DFT results

| formula | space group | theory | transverse speed of sound in a polycrystal [km/s] | elastic Debye temperature [K] |
|---|---|---|---|---|
| PbGe3O8 | #65 | DFT-LDA | 3.704 | 567.4 |
| Mg4SeO3 | Pm-3m | DFT (PBEsol) | 4.601 | 651.6 |
| Hf3Ti3Mo2Ga4 | #12 | SevenNet-0 (machine-learned potential) | 1.382 | 181.0 |
| CaBiS2Cl | #12 | DFT (PBEsol) | 1.981 | 222.4 |
| Cr8MgGa | #2 | HSE06 hybrid DFT | 3.765 | 548.0 |
| SrNb2S6 | #12 | DFT (PBEsol) | 2.039 | 233.1 |
| LiAg2NbSe2S2 | #3 | DFT (PBEsol) | 1.542 | 170.2 |
| Ti3In2 | R-3m | DFT (PBEsol) | 2.368 | 300.6 |
| ordered TaSi0.5Ge0.5 | #65 | DFT (PBEsol) | 2.613 | 345.6 |
| BeZn3Hg2S5Se | #8 | DFT (PBEsol) | 2.184 | 265.8 |
| CdHg3Se2STe | #8 | Stillinger-Weber (force field) | 1.670 | 182.2 |
| CuHg2GaTeSe2S | #1 | DFT (PBEsol) | 1.685 | 192.0 |
| RuCo2GeSi2 | #99 | HSE06 hybrid DFT | 2.672 | 395.9 |
| Mg6TeS5 | #8 | DFT (PBEsol) | 2.594 | 300.9 |
| In3GaAl2N6 | P3m1 | optPBE-vdW | 3.558 | 495.4 |
| Cd2Hg2SSe3 | #6 | DFT (PBEsol) | 1.467 | 163.0 |